Calculated properties

clean AlN(101̄0) surface, ordered monolayer of the phosphonic acid C11H25O3P (R-PO(OH)2 → RPO3H* + H*, R = undecyl, H* on a surface anion)
functional: r2SCAN+rVV10 on rev-vdW-DF2 geometries
remark: not checked against measurements; a small difference, which magnifies errors; at one density or more, protons moved, so the layer isn't quite the equation's product
differential reaction energy per molecule from 2.59 to 3.24 molecules/nm² (negative = favorable): -8.5 eV

TaN (tantalum nitride) [P6̄2m], vacancy-mediated migration of Mo, on the Ta sublattice, in a pair with one Ta vacancy
functional: r²SCAN
remark: this method missed its lab check; may not be converged with the cell's size
activation energy for diffusion with a frozen-in vacancy concentration: 3.95 eV

Ti diffusion along the Σ11 (332)[1-10] symmetric tilt grain boundary in bcc Mo
functional: r²SCAN
remark: this method missed its lab check
E(substitutional Ti) − E(most stable Ti state there): 0.00 eV
ΔE(Ti_Mo–V_Mo) vs. the lowest-energy Ti configuration there: 1.64 eV
ΔE_int for Ti (interstitial or interstitialcy, relative to the most stable Ti state there): 2.16 eV

SiH4 adsorbed on Si-terminated tetragonal MoSi2(112) precovered with 6.5 I per nm², 1.24 nm² cell
functional: rev-vdW-DF2
remark: the surface itself rearranges; the layer has a lower arrangement that the search missed
net charge of the adsorbed species by Bader analysis: -0.04 e
adsorption-induced work function change: -0.06 eV
upper end of the adsorbate's harmonic vibrational spectrum: 2180 cm-1

Mn substituted on the Cu sublattice at the Al-terminated θ-CuAl₂(001) ‖ Ta-terminated WC-type TaN(0001) coincidence interface, solute on an Cu site 3.1 Å from the interface, one per 1.08 nm², 3:15 cell match, 15° rotation, TaN strain 0.1% and -3.7%
functional: r²SCAN
remark: not checked against measurements; an idealized interface, with no sites tried inside the TaN
impurity segregation energy with respect to a substitutional lattice site in bulk CuAl₂ (negative if bound): -0.43 eV

conversion of aqueous [Cd(C₂H₈N₂)(H₂O)₄]²⁺ to [Cd(C₂H₈N₂)(OH)(H₂O)₂]⁺ and H⁺ accompanied by loss of one H₂O, ligand, in any protonation state: ethylenediamine
functional: r2SCAN-D4/SMD//B3LYP-D4 with no outer waters and a literature proton hydration energy
remark: the same calculation in ωB97M-V/SMD missed its lab check; the method's mean absolute error on like measurements is 4.0 log units
acid ionization constant (pK_a) at 25 °C: 10.7

hydroxylated α-Al₂O₃(0001) substrate with 5.1 × 10¹⁴ terminal and 5.1 × 10¹⁴ bridging OH groups per cm², Cl atom (bonded to Al of the surface) of reacted SiMe3Cl (split into C3H9Si (on O) and Cl (on Al)), coverage = 0.73/nm2
functional: PBEsol ΔSCF on r2SCAN+rVV10 geometries
remark: its lab check passed, but had no case like this; other products may be lower
BE(Cl 2p3/2) relative to E_vac of the surface prior to adsorption (single-line experimental calibration): 204.95 eV

a 2-atom Nb cluster on bare Ge(100), with buckled dimers (p(2×2))
functional: r2SCAN+rVV10
remark: this method missed its lab check; reactions weren't searched for, so a lower one may exist
energy of the surface-bond-breaking configuration relative to the lowest-energy intact configuration: -0.77 eV

the reaction Pt(acac)2(g) + 19 O3(g) → Pt(s) + 6 CO2(g) + 4 CO(g) + 19 O2(g) + 7 H2O(g), acac: acetylacetonate
functional: ωB97M-V with measured sublimation enthalpies
remark: this method missed its lab check
ΔH_rxn(298 K): -75.43 eV

bare TiN(100), C atom (in C4H13N2Si; bonded to 3 H and N; one of 4 alike) of the adsorbed product of the step SiH(NMe2)3 → SiH(NMe2)2* + NMe2*, coverage 0.86 per nm²
functional: r2SCAN on r2SCAN+rVV10 geometries
remark: the program warned about the relaxation's electronic state; the product may have lower forms; the hole is probably overscreened in this small cell; a charge-transfer final state, so the main line may lie higher
final-state partial charge on C from Bader analysis, including the charge of the core hole: -0.80 e
Bader electron gain ΔN of the adsorbate in response to core ionization (overestimates the transferred charge): 0.72

InP (indium phosphide) [F4̄3m], knocked-on phosphorus atom, struck atom bonded to 4 In, 17.2 eV transferred, single event, 144 atoms per cell, 0 K, initial momentum ~3° off [110] and 33° off the direction to a bonded atom, P lying 4.2 Å downrange at a lateral offset of 0.2 Å
functional: r²SCAN
remark: not checked against measurements
trajectory's peak potential energy above that of the defect-free crystal: 13.06 eV

clean GaN(101̄0) surface, ordered monolayer of the sulfonic acid C4H10O3S (R-SO3H → RSO3* + H*, R = butyl, H* on a surface anion), grafting density 3.04 molecules/nm², 1 per simulation cell
functional: rev-vdW-DF2
remark: this kind of calculation missed its lab check; such tilts were far too large
chain tilt with respect to the substrate normal: 59 degrees

O dangling bond (backed by one Si) with F in place of the O near the interface of SiO2 on Si(110), a-SiO₂ side of interface 1, d = 5.8 Å
functional: HISS
remark: one site in one model; shallow levels aren't counted
most stable charge state over the full Si bandgap: 0.00 e

Pd₂Si (palladium silicide) [P6̄2m], interstitial Re (Reᵢ) diffusion
functional: r²SCAN
QTAIM charge of Re in the ground-state configuration: -0.36 e
magnetic moment of Re in the lowest-energy state: 0 μB
defect-induced volume change upon relaxation, lowest-energy state: 19.3 Å^3
closest Re-Si contact in the lowest-energy structure: 2.39 Å
closest Re-Pd contact in the lowest-energy structure: 2.87 Å

quartz (silica) [P3₂21], defect pair of a C atom occupying a Si lattice site and an O vacancy defect, total magnetization (μB): 0 for q = +2, 1 for q = +1, metastable minimum for q = +2
functional: HISS
remark: one charge is never the lowest (negative U); one vibration describes it poorly; such values missed their lab check
S_HR in charge state +2, from the geometry of charge state +1: 61
1D effective phonon energy ħΩ, charge +2, +2/+1 CCD: 36 meV
S_HR in charge state +1, from the geometry of charge state +2: 57
1D effective phonon energy ħΩ, charge +1, +2/+1 CCD: 51 meV
full width at half maximum of the emission band at 0 K for hole capture at charge +1: 0.78 eV

single Zr adatom on clean RuAl(110)
functional: r2SCAN+rVV10
remark: this method missed its lab check on barriers; the program warned about an electronic state; the slab's magnetism may be an artefact
minimum activation energy for surface diffusion by hopping: 1.160 eV
hopping barrier in the direction with the second-lowest diffusion barrier: 1.172 eV